DFT results

| Formula | Symmetry | Case | Theory | Theoretical min. direct gap [eV] |
|---|---|---|---|---|
| Sr2Zn2OSe2F2 | I4/mmm, tetragonal | with the lattice vectors of Ba2Zn2OSe2F2 | r²SCAN | 2.740 |
| BeHgZnS3 | Imm2 | +1.5% biaxial strain in the (100) plane, other dimensions held | HSE06 | 2.222 |